Calculated properties

## (0001) face of ruthenium with 25% of its hcp hollows filled by oxygen in a 2×2 superstructure, surface Ru atom (bonded to 9 Ru, and to N of the adsorbate; 1.1 Å below the adsorbate-free surface's top heavy atom; one of 2 alike) beside intact adsorbed Mo(NtBu)2(NMe2)2, coverage 0.57 × 10¹⁴ cm⁻²
RPBE ΔSCF on r²SCAN+rVV10 geometries results
remark: its lab check passed, but had no case like this
Ru 3d5/2 BE (vs. EF, one-point calibration to experiment): 279.71 eV
ΔEB(Ru 3d5/2) relative to the substrate line: -0.29 eV